According to PET-OMAD-S+D3(BJ) (machine-learned potential), a two-dimensional (2D) nanosheet of silicon monoselenide (SiSe) (Cmc2$_{1}$, orthorhombic) (number of layers: 1) (remark: doubtful) has a cleavage energy of 0.53 J/m^2.

At the HSE06 level, N substituting for O (site 1 of 4) in La3ScO6 (Cmc21) (1 in 24) shows a calculated largest energy gap near the Fermi level of 2.485 eV, a calculated energy of the lowest unoccupied state relative to the highest occupied state of 2.148 eV, a net magnetic moment of the simulation cell (spin only) of 1 μB and a maximum spin magnetic moment on a single atom of 0.709 μB.

At the PBEsol+SOC level, AlCo$_{2}$Mn (Fm-3m, cubic) shows a DOS near E$_{F}$ (about ±0.4 eV) of 0.753 states/eV per atom, a maximum spin magnetic moment on a single atom of 2.636 μB and a maximum absolute local orbital moment of 0.016 μB.

According to HSE06, the Ag$_{2}$AuPt (010) surface (C2/m, monoclinic) (film thickness 5.6 Å) has a calculated bandgap energy of 0.00 eV.

At the PET-OMat-S (machine-learned potential) level, the neutral $\mathrm{Vac_{Ge}}$ defect in AuGeNa (Imm2, orthorhombic) (24-atom supercell, referenced to the pure elements) shows an E$_{form}$ of 0.93 eV.

At the PET-OMAD-S+D3(BJ) (machine-learned potential) level, Ga4TeSeS2 (Cm) shows a ΔH$_{f}$ of -0.52 eV atom⁻¹.

According to RS-DDH, N substituting for O in Mg2HfO4 (Fd-3m) (12.5% N) has a calculated largest energy gap near the Fermi level of 3.630 eV, a calculated energy of the lowest unoccupied state relative to the highest occupied state of 0.000 eV, a net magnetic moment of the simulation cell (spin only) of 1 μB and a maximum spin magnetic moment on a single atom of 0.590 μB.

According to LDA, the neutral $\mathrm{Vac_{Se}}$ defect (next to 4 Pb and 2 Sn) in Pb$_{2}$SeSnTe$_{2}$ (P1, triclinic) (24-atom supercell, referenced to the pure elements) (remark: doubtful: it includes the strain energy of another functional's geometry) has an E$_{form}$ of 2.30 eV.

At the vdW-DF-cx level, the Ga$_{2}$IrLaRu (100) surface (I-4m2, tetragonal) (film thickness 8.7 Å) shows a calculated bandgap energy of 0.00 eV.

According to r2SCAN+rVV10, CoHfInNi (F-43m, cubic) has a total magnetic moment per atom of 0.49 Bohr magnetons per atom.

At the r2SCAN level, the InRuZr$_{6}$ (10-10) surface (R-3, rhombohedral) (film thickness 9.3 Å) shows a mean nearest-neighbour distance of 2.748 Å, a vertical distance between the film's topmost and bottommost nuclei of 8.089 Å and a shortest interatomic distance d$_{min}$ of 2.590 Å.

At the SCAN level, Ge$_{3}$O$_{8}$Zr (P2, monoclinic) (remark: doubtful: it includes the strain energy of another functional's geometry) shows an energy relative to the composition-weighted average of GeO$_{2}$ and ZrO$_{2}$ in their Pbcn forms of 44.54 meV per atom.

According to r2SCAN, the (100) surface of InGaAl2P4 (I-42m) (11.1 Å film) has a surface energy of 1.24 J/m^2.

At the r2SCAN level, the neutral $\mathrm{Vac_{Cu}}$ defect (site 2 of 3) in Cu$_{3}$Pt (C2/m, monoclinic) (supercell of 32 atoms, under copper-rich conditions) shows an E$_{form}$ of 1.27 eV.

According to TASK, the $\mathrm{C_{N}}$ defect (site 6 of 8) in AlB$_{5}$Ga$_{2}$N$_{8}$ (R3m, rhombohedral) (with 3.12% carbon) has a maximum spin magnetic moment on a single atom of 0.322 μB.

According to PBEsol+SOC, a vanadium atom occupying a gallium lattice site in corundum-type gallium oxide (1 out of 16) has a net magnetic moment of the simulation cell (spin only) of 2.001 μB, a maximum spin magnetic moment on a single atom of 1.800 μB and a maximum absolute local orbital moment of 0.031 μB.

At the LDA level, a neutral Y vacancy in YPt5As (P4/mmm) (28-atom cell, from the pure elements) shows an E$_{form}$ of 5.70 eV.

According to GAM, the $\mathrm{In_{Al}}$ defect in Al$_{2}$Ca$_{3}$Si$_{2}$ (C2/m, monoclinic) (1 out of 10) has a DOS near E$_{F}$ (about ±0.4 eV) of 0.351 states/eV per atom.

According to HSE06, Cs6KNaS4 (I-42m) (remark: doubtful: the cell and its end members may not have kept one structure) has an energy relative to the composition-weighted average of Cs$_{3}$KS$_{2}$ and Cs$_{3}$NaS$_{2}$ in their P-4m2 forms of -1.63 meV per atom.

According to HSE06, GaMg$_{2}$SnSr$_{2}$ (Pmc2$_{1}$, orthorhombic) (remark: doubtful: it includes the strain energy of another functional's geometry) has a ΔH$_{f}$ of -0.47 eV atom⁻¹.

At the SOGGA level, As$_{5}$Sb$_{3}$Se$_{12}$ (Pm, monoclinic) (remark: doubtful) shows a hole eff. mass (directional harmonic avg.) of 0.711 m0.

At the r2SCAN level, the Heusler AlFe$_{2}$Ti (110) surface (film thickness 4.1 Å) (remark: doubtful) shows a total magnetic moment per atom of 0.66 Bohr magnetons per atom.

At the r2SCAN+rVV10 level, Cs$_{2}$F$_{6}$FeRb (Fm-3m, cubic) shows a maximum spin magnetic moment on a single atom of 4.169 μB.

According to HSE06, NbVMo3 (Cmcm) has a DOS near E$_{F}$ (about ±0.2 eV) of 0.462 states/eV per atom.